First-principles data

Within PET-OMat-S (machine-learned potential), calcite CaCO3 [R-3c] (+0.8% biaxial strain in the (0001) plane) is found to have an E(ε) − E(0) of 0.716 meV per atom and an avg. in-plane stress (+ = tension) of 1.080 GPa.
Within PBE, Sc2BiAlO6 [R3] (+2.25% shear strain between [11-20] and [0001]) is found to have an E(ε) − E(0) of 1.273 meV per atom and a tangential stress of 1.472 GPa.
Within PET-MAD-S 1.6 (machine-learned potential), Zr3Si3N8 [P-6] (-0.8% biaxial strain in the (0001) plane) is found to have an E(ε) − E(0) of 1.294 meV per atom and an avg. in-plane stress (+ = tension) of -1.780 GPa.
Fe6PtNi [P4/mmm] (-1.5% uniaxial strain along [100]) was studied in EAM (force field), where its E(ε) − E(0) equals 1.779 meV per atom and its stress along the uniaxial loading direction (positive for tension) equals -3.254 GPa.
Within PBE+D3(BJ), TiSnS2Se2 [P3m1] (-2% biaxial strain in the (0001) plane) is found to have an E(ε) − E(0) of 8.013 meV per atom and an avg. in-plane stress (+ = tension) of -2.842 GPa.
CeNi4Si [Cmmm] (+1.5% biaxial strain in the (001) plane) was studied in SevenNet-l3i5 (machine-learned potential), where its E(ε) − E(0) equals 4.054 meV per atom and its avg. in-plane stress (+ = tension) equals 3.053 GPa.
AlYO3 [P3m1] (-1% biaxial strain in the (0001) plane) was studied in PBE, where its E(ε) − E(0) equals 2.353 meV per atom and its avg. in-plane stress (+ = tension) equals -2.969 GPa.
CoAuNi2Si4 [Pm] (-3% biaxial strain in the (001) plane) was studied in PBEsol (remark: doubtful), where its E(ε) − E(0) equals 21.41 meV per atom.
Within PBEsol, ordered Si0.0625Ge0.9375 [P3m1] (+2% biaxial strain in the (0001) plane, other dimensions held) (remark: doubtful) is found to have an E(ε) − E(0) of 9.171 meV per atom.
Within PBE, alpha-silicon nitride [P31c] (+1.5% shear strain between [1-100] and [0001]) is found to have an E(ε) − E(0) of 0.939 meV per atom and a tangential stress of 1.876 GPa.
Within PET-OMat-S (machine-learned potential), MgCd5S3Te3 [Pm] (+2.4% biaxial strain in the (001) plane) is found to have an E(ε) − E(0) of 8.245 meV per atom and an avg. in-plane stress (+ = tension) of 1.746 GPa.
Within rigid-ion Morse (force field), MgO [R-3m] (+0.5% biaxial strain in the (0001) plane) is found to have an E(ε) − E(0) of 0.533 meV per atom and an avg. in-plane stress (+ = tension) of 1.768 GPa.
CaMnF4 [I4/mcm] (-2.4% biaxial strain in the (001) plane) was studied in SevenNet-l3i5 (machine-learned potential), where its E(ε) − E(0) equals 7.092 meV per atom and its avg. in-plane stress (+ = tension) equals -3.698 GPa.
ordered Mg0.25Zn0.75O [P3m1] (-1% biaxial strain in the (0001) plane) was studied in PBE, where its E(ε) − E(0) equals 1.732 meV per atom and its avg. in-plane stress (+ = tension) equals -2.130 GPa.
Bi4AsTe4Cl [C2/m] (-3% biaxial strain in the (100) plane, other dimensions held) was studied in PBE+D3(BJ), where its E(ε) − E(0) equals 18.74 meV per atom and its avg. in-plane stress (+ = tension) equals -3.249 GPa.
Within PET-MAD-S 1.6+D3(BJ) (machine-learned potential), InGa5SbAs5 [P3m1] (+1% biaxial strain in the (0001) plane) is found to have an E(ε) − E(0) of 2.016 meV per atom and an avg. in-plane stress (+ = tension) of 1.308 GPa.